Simulation summary

Crystal  Symmetry  Functional  Remark  ΔHf [eV per atom]
CsCuO  Cmcm  r2SCAN meta-GGA  -  -1.09
Zr3NiPdCuAl3  P-6, No. 174  vdW-DF2  -  -0.60
Rb3KBr4F4  Amm2, No. 38  DFT (PBEsol)  -  -1.89
HgSn2Se2Te  P3m1, No. 156  rev-vdW-DF2  -  -0.31
Sc2Ga2AlN5  R3m, No. 160  r2SCAN meta-GGA  -  -1.23
Mg2AuCu  P4/mmm, No. 123  mBEEF  -  -0.46
Al3PBi2  P3m1, No. 156  r2SCAN meta-GGA  -  -0.13
HfSnGe2O8  I-4, No. 82  r2SCAN meta-GGA  -  -2.28
HfRuRh2B  P4/mmm, No. 123  HSE06 hybrid DFT  doubtful: it includes the strain energy of another functional's geometry  -0.87
CsBiSeS  Cm, No. 8  DFT (PBEsol)  -  -0.79
AgInCl3Br  P1, No. 1  DFT (PBEsol)  -  -0.85
SnSiS4  I-4  PET-OMat-S (machine-learned potential)  -  -0.50
RbLiCdO2  P3m1, No. 156  WC  doubtful: it includes the strain energy of another functional's geometry  -1.30
Ti3Pt3PbSi2  Imm2, No. 44  DFT (PBEsol)  -  -0.81
Ba2Zn2OSe2F2  I4/mmm, No. 139  r2SCAN meta-GGA  -  -2.38
Ti3V3C2N4  P3m1, No. 156  optPBE-vdW  -  -1.26